1. fcc Cu(100) with 10.8 × 10¹⁴ O atoms/cm², randomly deposited and annealed, mean over 2 configurations, 102 Å² surface unit cell: r²SCAN (remark: some of the deposited atoms didn't stay) avg. Cu-O bond length, deposit–substrate 1.95 angstrom